First-principles data

- Mg$_{3}$ZnSe$_{2}$S$_{2}$ (Cmm2, #35), superlattice period 1 + 1: PBEsol+D3 optical transition energy (median) 6.207 eV
- Al$_{2}$SbAs (Cmmm, #65), superlattice period 3 + 3: r²SCAN+D4 optical transition energy (median) 4.316 eV
- Al$_{2}$SeSCl$_{2}$ (Pm, #6): evGW0@r²SCAN optical transition energy (median) 9.972 eV
- LaAuO$_{3}$ (Ama2, #40): TASK optical transition energy (median) 7.281 eV
- CsCN (R3m): PBEsol optical transition energy (median) 10.25 eV
- Sc$_{2}$AlGaN$_{4}$ (Pm, #6), superlattice period 2 + 2: HSE06 optical transition energy (median) 7.457 eV
- scheelite hafnium germanate: r2SCAN optical transition energy (median) 10.15 eV
- LiBSe$_{2}$ (I-42d, #122): r²SCAN+D4 optical transition energy (median) 6.419 eV
- Zr2HfGeO8 (P-1), 2 + 2 superlattice: PBEsol optical transition energy (median) 8.347 eV
- InVO4 (I41/a): sX-LDA optical transition energy (median) 7.534 eV
- NaLiSc$_{2}$S$_{4}$ (P3m1, #156), superlattice period 3 + 3: HSE06 optical transition energy (median) 6.515 eV
- Ga$_{2}$SSe$_{2}$ (I4$_{1}$md, #109): HSE06 optical transition energy (median) 6.779 eV
- SnSe$_{2}$ (tin(IV) selenide) (I-42d, #122): PBEsol+D3(BJ) (remark: doubtful: it relaxed to a cell whose proportions differ from the given one's by over 8%) optical transition energy (median) 3.701 eV
- ZnCdC$_{2}$N$_{4}$ (R-3m, #166), superlattice period 2 + 2: r2SCAN optical transition energy (median) 7.405 eV
- Sr$_{2}$MgZnP$_{2}$F$_{2}$ (P2$_{1}$/m, #11), superlattice period 2 + 2: PBEsol optical transition energy (median) 4.491 eV
- Mg2ZnAs2 (P3m1): LDA optical transition energy (median) 3.215 eV
- InSe (indium monoselenide) (Pnnm, #58): r²SCANh optical transition energy (median) 4.373 eV
- NaScS2 (P3m1): HSE06+BSE optical transition energy (median) 5.309 eV
- YScC$_{3}$N$_{6}$ (Cm, #8), superlattice period 1 + 1: PBEsol optical transition energy (median) 5.997 eV
- KNaPo (P4/nmm, #129): PBEsol optical transition energy (median) 4.026 eV
- Pb3SnSeSTe2 (Cm), 1 + 1 superlattice: HSE06 optical transition energy (median) 2.694 eV
- Cu$_{2}$AlGaS$_{4}$ (P222$_{1}$, #17), superlattice period 2 + 2: HSE06 optical transition energy (median) 7.453 eV
- Cs3Rb3TeSe5 (P31m), 2 + 2 superlattice: PBEsol optical transition energy (median) 5.462 eV
- SrCaTi$_{2}$O$_{6}$ (P4/mmm, #123), superlattice period 1 + 1: revTPSS optical transition energy (median) 5.789 eV